Computed values

tetragonal NiPd2Pt3Co4 (P4/mmm) / PBEsol / K_0: 235 GPa
triclinic In2Te3 (indium sesquitelluride) (P1), freestanding sheet, number of layers: 1 / rVV10 / ⟨d_NN⟩: 2.854 Å / thickness between the outermost atoms: 7.343 Å / unit cell dimension a: 4.390 Å / b lattice parameter: 4.404 Å
2H-VSe2 (P63/mmc), neutral O interstitial, 24-atom cell / SCAN0 / total spin magnetic moment of the cell: 6 Bohr magnetons / highest spin magnetic moment among all atomic sites: 1.588 Bohr magnetons
ilmenite-type magnesium metasilicate, substitutional Br impurity at the O site, Br doping level: 16.7% / PBEsol / theoretical HOMO-LUMO energy gap ΔE_HL: 0.128 eV
monoclinic BeMgSe2 (Cm), substitutional Cl impurity at the Se site (next to 1 Be), substitution level 1/24 / r²SCAN+D3(BJ)-ATM (remark: doubtful: it includes the strain energy of another functional's geometry) / energy of substitution: 0.9 eV
NbCu2 (P63/mmc), (10-10) surface, 12.5 Å film / r2SCAN / DOS near E_F (about ±0.2 eV): 1.033 states/eV per atom
tetragonal Cu2Au4Ni (I4/mmm), substitutional Cd impurity at the Au site, Cd doping level: 6.25% / HSE06 / DOS near E_F (about ±0.4 eV): 0.295 states/eV per atom
tetragonal GaZnCuIr(100) surface (I-4m2), thickness t = 7.6 Å / r2SCAN / ⟨d_NN⟩: 2.512 Å / film thickness t from the outermost nuclear positions: 6.246 Å / shortest interatomic distance: 2.450 Å
tetragonal Zn3Ni12W (P4/mmm) / PBEsol / DOS near E_F (about ±0.4 eV): 0.993 states/eV per atom / spin polarization near the Fermi level: -26.27 % / G_Hill: 93.54 GPa / E_Hill: 244.9 GPa / second-order elastic constant C11: 291.2 GPa / second-order elastic constant C12: 178.6 GPa
hexagonal NiTiSi (P-62m) / SevenNet-0 (machine-learned potential) / formation energy per atom: -0.9 eV atom⁻¹
orthorhombic CdCaBaAs2 (Cmc21) / GW (G0W0 from PBEsol) / theoretical smallest direct gap: 1.207 eV
trigonal Al2GaN2P(11-20) surface (P3m1), thickness t = 8.3 Å / r²SCAN+D3(BJ) / E_vac − E_VBM: 4.9 eV
tetragonal MnCu2GeSe4 (I-42m), neutral interstitial O, simulation box of 32 atoms / optPBE-vdW / DOS near E_F (about ±0.4 eV): 0.183 states/eV per atom / spin polarization near the Fermi level: 24.08 % / total spin magnetic moment of the cell: 19.86 Bohr magnetons / highest spin magnetic moment among all atomic sites: 4.150 Bohr magnetons
Al2InZn2, film, in (100) orientation,, around 10 Å in thickness, indices relative to the ordered structure's axes / r2SCAN / workfunction: 4.5 eV
orthorhombic MoVTi4 (Amm2) / r2SCAN / cell volume per atom: 16 Å³ per atom
CrAl4 (I4/m), (101) surface, 12.1 Å film / r²SCAN+SOC (remark: doubtful: it includes the strain energy of another functional's geometry) / E_surf: 1.3 J/m²
rhombohedral CaCsN3O6 (R3) / r2SCAN / theoretical width of the largest electronic gap close to E_F: 3.124 eV / theoretical HOMO-LUMO energy gap ΔE_HL: 3.124 eV
hexagonal AgBa2LiP2(11-20) surface (P-6m2), thickness t = 11.1 Å / rev-vdW-DF2 / E_vac − E_VBM: 3.5 eV
tetragonal ZnPt7Ca2P3 (I-4m2), neutral P-site vacancy (4-fold site), simulation box of 26 atoms / r2SCAN / mean outward displacement of first-shell atoms from the defect site: -0.155 Å / greatest distance moved by any host atom: 0.166 Å
tetragonal NbLa2O5 (I4/m), neutral O-site vacancy (next to 1 Nb), 32-atom supercell, elemental reference states / r2SCAN (remark: doubtful) / ΔE_f: 4.8 eV
rhombohedral ordered Hf0.5Ti0.5N(11-20) surface (R-3m), thickness t = 7.7 Å / HSE06 / theoretical band-gap energy: 0.0 eV
triclinic HfAgLiBa2S5 (P-1) / HSE06 / theoretical band-gap energy: 1.6 eV
tetragonal In3NiSc4 (P4/mmm), substitutional Pb impurity at the In site (site 1 of 2), substitution level 1/12 / r2SCAN (remark: doubtful) / total spin magnetic moment of the cell: 4.537 Bohr magnetons
IrRhCoAl3 (Pmm2), neutral Ir vacancy (next to 8 Al, 2 Co and 4 Ir), 48-atom cell / PBEsol / DOS near E_F (about ±0.4 eV): 0.335 states/eV per atom / highest spin magnetic moment among all atomic sites: 0.000 Bohr magnetons
monoclinic SnRb2Sb2 (C2/c) / PBEsol+D3 / theoretical width of the largest electronic gap close to E_F: 0.605 eV / theoretical HOMO-LUMO energy gap ΔE_HL: 0.605 eV
trigonal Zn2HgBe3Te6 (P3m1), neutral Te-site vacancy (next to 3 Be and 1 Hg), 36-atom supercell, elemental reference states / r2SCAN (remark: doubtful: a label or description may not fit the structure that was computed) / ΔE_f: 2.2 eV
tetragonal Ag2CuLiCl4 (I-42m) / SOGGA / formation energy per atom: -0.7 eV atom⁻¹
Cd5SSe4 (I-4m2) / r2SCAN / direction-averaged hole mass m_h (harmonic mean): 0.274 m₀
trigonal Sn3NbS7Se (P3m1), substitutional Sb impurity at the Se site, substitution level 1/4 / r²SCAN+D3(BJ) / unit cell dimension a: 3.609 Å / unit-cell edge length c: 24.18 Å / average distance from the dopant site to its 3 nearest neighbors: 2.871 Å / change in cell volume per atom: 0.763 %
tetragonal TiSr2O3F2 (P4/nmm), substitutional vanadium impurity at the Ti site, V doping level: 12.5% / HSE06 / unit cell dimension a: 3.773 Å / unit-cell edge length c: 15.73 Å / average distance from the dopant site to its 5 nearest neighbors: 1.889 Å / change in cell volume per atom: -0.367 %
rhombohedral PdNb3S6(11-20) surface (R-3), thickness t = 11.6 Å / r2SCAN / DOS near E_F (about ±0.2 eV): 0.368 states/eV per atom
rhombohedral Zn4BeS3Te2(11-20) surface (R3m), thickness t = 3.9 Å / HSE12s / E_vac − E_VBM: 6.5 eV